Simulation summary

Formula	lab value	Method	ΔHf [eV per atom]
rock-salt thorium monosulfide	formation enthalpy -100 kcal/mol (298 K)	BEEF-vdW, with its ensemble's spread	-1.8